{"formula": "BaCoSi", "sg": "P4/nmm", "case": "(100) surface, 7.8 Å film", "xc": "GAM", "E_vac − E_F [eV]": 2.88}
{"formula": "Ca-Rh-Ga-Sn compound Ca2Rh4GaSn3", "sg": "No. 21", "case": "bismuth on the tin site (4-fold site), 1 in 9", "xc": "DFT-PBEsol", "D(E) averaged from about 0.4 eV below to about 0.4 eV above E_F [states/eV per atom]": 0.498}
{"formula": "Y2CBr2", "sg": "No. 166", "case": "freestanding sheet, 3 layers", "xc": "HSEsol+SOC", "calculated VBM–CBM gap [eV]": 1.50}
{"formula": "Pt", "case": "tin on a lattice site, 1 in 27", "xc": "r²SCAN+rVV10", "remark": "doubtful", "substitutional energy [eV]": -1.54}
{"formula": "Au-In-Sn-Bi compound Au2In2SnBi", "sg": "No. 8", "xc": "r²SCAN+SOC", "D(E) averaged from about 0.4 eV below to about 0.4 eV above E_F [states/eV per atom]": 0.394}
{"formula": "Mg-Ir compound MgIr4", "sg": "No. 87", "case": "(110) slab, 17.2 Å film", "xc": "DFT (r2SCAN)", "E_surf [J/m^2]": 3.18}
{"formula": "gold antimonide (Au2Sb)", "sg": "No. 194", "case": "(11-20) slab, 10.4 Å film", "xc": "rev-vdW-DF2", "E_vac − E_F [eV]": 4.92}
{"formula": "Pt-Pd compound Pt5Pd3", "sg": "No. 166", "case": "copper on the palladium site, 1 in 12", "xc": "MACE-MPA-0 (machine-learned potential)", "substitutional energy [eV]": -0.34}
{"formula": "titanium tantalum niobium carbide (Ti2TaNbC3)", "sg": "No. 160", "case": "neutral tantalum vacancy, 28-atom cell", "xc": "DFT (r2SCAN)", "mean outward displacement of first-shell atoms from the defect site [angstrom]": 0.064, "maximum host-atom displacement Δr_max [angstrom]": 0.116}
{"formula": "ordered Sr0.5Ca1.5Ge", "sg": "No. 26", "xc": "r²SCAN+rVV10", "average volume per atom [Å^3/atom]": 28.8}
{"formula": "ordered Ga0.875Al0.125P", "sg": "No. 8", "case": "neutral phosphorus vacancy (site 4 of 8), 32-atom cell, from the pure elements", "xc": "DFT (r2SCAN)", "defect formation enthalpy ΔH_f [eV]": 2.74}
{"formula": "calcium iridium silicide (CaIr4Si2)", "sg": "No. 136", "case": "(001) slab, 9.6 Å film", "xc": "MS-B86bl", "D(E) averaged from about 0.2 eV below to about 0.2 eV above E_F [states/eV per atom]": 0.752}
{"formula": "IrCuZnGa", "sg": "I-4m2", "case": "(100) surface, 9.5 Å film", "xc": "hybrid DFT (HSE06)", "D(E) averaged from about 0.2 eV below to about 0.2 eV above E_F [states/eV per atom]": 0.229}
{"formula": "barium strontium indium arsenide (Ba2SrIn2As4)", "sg": "No. 2", "case": "neutral arsenic vacancy (3-fold site), 36-atom cell", "xc": "DFT (r2SCAN)", "mean outward displacement of first-shell atoms from the defect site [angstrom]": -0.193, "maximum host-atom displacement Δr_max [angstrom]": 0.232}
{"formula": "ordered Cd0.2Zn0.8Te", "sg": "No. 8", "case": "indium on the cadmium site, 1 in 5", "xc": "hybrid DFT (HSE06)", "remark": "doubtful: the k-mesh, or the interpolation on it, may be too coarse", "calculated maximum gap around the Fermi energy [eV]": 1.614}
{"formula": "Pb7SnS6Se2", "sg": "P2/m", "case": "Cl substituting for S (next to 4 Pb and 2 Sn), 1 in 12", "xc": "DFT (r2SCAN)", "lattice parameter a [angstrom]": 7.463, "cell length b [angstrom]": 4.252, "length of lattice vector c [angstrom]": 14.19, "average distance from the impurity site to the 6 nearest atoms [angstrom]": 3.139, "relative change in volume per atom [%]": 1.895}
{"formula": "Ca-Pd-Au compound Ca6PdAu5", "sg": "No. 65", "case": "(010) slab, 15.1 Å film", "xc": "r²SCAN+SOC", "E_vac − E_F [eV]": 2.90}
{"formula": "Zr3FeAl3Si2", "sg": "P-62m", "case": "(10-10) surface, 5.7 Å film", "xc": "DFT (r2SCAN)", "E_vac − E_F [eV]": 3.65}
{"formula": "potassium copper telluride (KCuTe)", "sg": "No. 194", "case": "(11-20) slab, 4.4 Å film", "xc": "HSE12s", "calculated smallest direct gap [eV]": 2.791}
{"formula": "cesium copper selenide (CsCuSe4)", "sg": "No. 19", "case": "neutral cesium vacancy, 48-atom cell, from the pure elements", "xc": "MACE-MPA-0 (machine-learned potential)", "defect formation enthalpy ΔH_f [eV]": 2.62}
{"formula": "Mg8AuAl2", "sg": "Immm", "case": "(001) surface, 7.1 Å film", "xc": "DFT (r2SCAN)", "remark": "doubtful", "D(E) averaged from about 0.2 eV below to about 0.2 eV above E_F [states/eV per atom]": 0.557}
{"formula": "La-Rh-Ga compound LaRhGa", "sg": "No. 189", "xc": "PET-MAD-S 1.6 (machine-learned potential)", "lowest zone-center optical phonon frequency (negative if imaginary) [1/cm]": 36.21}
{"formula": "WPt2", "sg": "Immm", "case": "(010) surface, 7.9 Å film", "xc": "r²SCAN+SOC", "D(E) averaged from about 0.2 eV below to about 0.2 eV above E_F [states/eV per atom]": 0.839}
{"formula": "Mg2SeI2", "case": "freestanding sheet", "xc": "MS2", "electron affinity (EA) [eV]": 3.33}
{"formula": "La-Y-Sc compound LaYSc6", "sg": "No. 187", "case": "neutral antisite lanthanum on the scandium sublattice (site 2 of 2), 24-atom cell, from the pure elements", "xc": "MACE-MPA-0 (machine-learned potential)", "defect formation enthalpy ΔH_f [eV]": 0.26}
{"formula": "Pd6Ag2B", "sg": "Fm-3m", "xc": "PET-OMat-S (machine-learned potential)", "bulk modulus B [GPa]": 141}
{"formula": "Cu2CdGeSe3S", "sg": "Cm", "xc": "DFT (r2SCAN)", "average volume per atom [Å^3/atom]": 22.2}
{"formula": "platinum aluminum silicide (PtAl4Si)", "sg": "No. 166", "case": "(10-10) slab, 7.3 Å film", "xc": "optB88-vdW", "D(E) averaged from about 0.2 eV below to about 0.2 eV above E_F [states/eV per atom]": 0.371}
{"formula": "iron arsenide (FeAs)", "case": "thin film exposing the (001) face, about 9 Å thick", "xc": "HISS", "remark": "not the ground state; doubtful", "E_vac − E_F [eV]": 5.02}
{"formula": "Ru2NiB2", "sg": "P4/mbm", "case": "Cu substituting for Ru, 1 in 16", "xc": "AM05", "remark": "doubtful: it includes the strain energy of another functional's geometry", "substitutional energy [eV]": 0.86}
{"formula": "MgCd6Se3Te4", "sg": "No. 160", "case": "neutral tellurium vacancy (site 3 of 4), 42-atom cell", "xc": "hybrid DFT (HSE06)", "mean outward displacement of first-shell atoms from the defect site [angstrom]": -0.162, "maximum host-atom displacement Δr_max [angstrom]": 1.267}
{"formula": "lanthanum palladium silver germanide (La2PdAgGe2)", "sg": "No. 187", "xc": "hybrid DFT (HSE06)", "remark": "doubtful: it includes the strain energy of another functional's geometry", "formation energy [eV/atom]": -0.89}